Calculated properties

According to a learned potential, harmonic, on a structure that the potential relaxed and DFT didn't, Zr$_2$TiMoGa$_2$ (space group Immm) has a lowest optical phonon at Γ (negative if imaginary) by a learned potential of 102 cm⁻¹, a highest phonon at Γ without the LO shift by a learned potential of 308 cm⁻¹, a lowest phonon among the waves that double the cell (negative if imaginary) by a learned potential of 58 cm⁻¹, a most imaginary phonon (negative, or 0 if there is none) by a learned potential of 0 cm⁻¹, a top of the phonon spectrum by a learned potential of 308 cm⁻¹ and a mean phonon frequency by a learned potential of 180 cm⁻¹.